Simulation summary

Compound	Space group	Theory	Result
AlIrCl$_6$	C2	r2SCAN+rVV10	mean Bader charge on aluminum atoms 2.45 e; mean Bader charge on iridium atoms 1.04 e; mean Bader charge on chlorine atoms -0.58 e
RbPbInBr$_6$	P$\bar{3}$1c	r2SCAN+rVV10	V$_{zz}$ at the Rb nucleus -0.178 ×10²¹ V/m²; electric field gradient asymmetry η at the rubidium nucleus 0.00; Rb quadrupolar coupling constant C$_Q$ (absolute value) 0.575 MHz; maximum rubidium nuclear quadrupole resonance (NQR) frequency 0.288 MHz; V$_{zz}$ at the Pb nucleus 4.69 ×10²¹ V/m²; electric field gradient asymmetry η at the lead nucleus 0.00
Mg2ZnMoN4	I-42m	DFT-r2SCAN	ratio of bulk modulus to shear modulus 2.20; longitudinal acoustic velocity 7.15 km/s; speed of sound (transverse waves) 3.81 km/s; average sound speed v$_{avg}$ 4.25 km/s; T$_D$ 545 K; theoretical minimum κ$_L$ 1.5 W/mK
C$_{12}$H$_{14}$Cl$_2$N$_2$	Pnnm	r2SCAN+rVV10	conduction-band effective mass 5.00 m₀
Cs$_3$Hg$_2$Br$_7$	Cmmm	r2SCAN+rVV10	n-type DOS effective mass 0.27 m₀; CB effective density of states at 300 K 3.6e+18 cm⁻³; gap to the next-higher conduction band 1.69 eV; valence-band hole effective mass 0.94 m₀; effective hole mass for density of states calculations 3.1 m₀; hole effective density of states (Nv) at 300 K 1.4e+20 cm⁻³
Cu$_4$Al	I4/m	DFT-r2SCAN	Al quadrupolar coupling constant C$_Q$ (absolute value) 0.968 MHz; maximum aluminum nuclear quadrupole resonance (NQR) frequency 0.290 MHz
Co$_2$PuI$_8$	P$\bar{1}$	r2SCAN+U+rVV10	plasma energy ħω_p 0.42 eV; root mean square (RMS) electron velocity on the Fermi surface 0.66 ×10⁵ m/s; ρ$_{0λ}$ product 196 ×10⁻¹⁶ Ω m²; minimum plasma energy ħω_p 0.33 eV; largest principal value of ω$_p$ 0.50 eV; ρλ along the most favorable axis 154 ×10⁻¹⁶ Ω m²
Na$_2$MgBr$_4$	Cmmm	r2SCAN+rVV10	conduction-band effective mass 0.34 m₀
lithium trifluoroberyllate	C2/c	DFT-r2SCAN	m$_h$* along [10$\bar{1}$] 2.0 m₀; b-axis hole mass m$_h$,b 19 m₀; hole effective mass m$_h$* at 25° from the (001) normal 22 m₀
BaPtS$_2$	Cmcm	r2SCAN+rVV10 shifted to the HSE06 gap	index of refraction along a at a wavelength of 589 nm 2.98; refractive index n$_b$ at 589 nm 2.47; refractive index at 589 nm for light polarized along c 3.27
BaNi$_5$Ge$_3$	Cmcm	DFT-r2SCAN	first-neighbor distance r(Ni–Ge) 2.33 angstrom; first-neighbor distance r(Ba–Ge) 3.26 angstrom
K$_2$TlTaTe$_4$	I$\bar{4}$	r2SCAN+rVV10	theoretical energy band gap 1.2 eV
Pd$_2$Pt$_7$	P$\bar{3}$1m	DFT-r2SCAN	bulk modulus (K) 245 GPa
Y$_3$Ni$_7$Al$_2$	R$\bar{3}$m	DFT-r2SCAN	D(E$_F$) 0.68 per eV per atom
InSnBr2Cl	Imm2	r2SCAN+rVV10 shifted to the HSE06 gap	theoretical optical absorption onset relative to E$_g$ 0.01 eV; E$_{onset}$ (direct absorption, α = 10/μm) 2.75 eV; α$_{direct}$ at λ = 589 nm 5.3 per μm; limiting efficiency of a 0.5-micrometre-thick solar cell based on the direct absorption spectrum 31.9 %
Ba$_3$CuPtO$_6$	C2/c	r2SCAN+U	maximum local spin magnetic moment μ$_{spin}$ within a sphere 0.65 Bohr magnetons